Crystal	System	Theory	Remark	BE(Co 2p3/2) relative to the Fermi edge with single-line experimental calibration [eV]
adsorbate-free Co(0001)	surface Co atom (bonded to 9 Co, and to 2 C of the adsorbate; 0.1 Å above the adsorbate-free surface's top heavy atom; one of 3 alike) beside intact adsorbed thiophene, coverage 1.19 × 10¹⁴ cm⁻²	PBEsol ΔSCF on r2SCAN+rVV10 geometries	its lab check passed, but had no case like this; its calibration, in a metal, may not carry over; at best metastable, as a reacted form is lower; about the mean of a spin-split line	778.28